DFT results

Q: What does PBE0@PBE give for a Si-for-Al substitution (SiAl) in a sheet of AlBP$_2$ (1 in 8)?
A: The electron affinity is 3.14 eV.

Q: What does PBE+D3 give for a trigonal ordered In$_{0.5}$Ga$_{0.5}$P(11-20) slab (P3m1) (4.0 Å film)?
A: The electron affinity is 3.77 eV.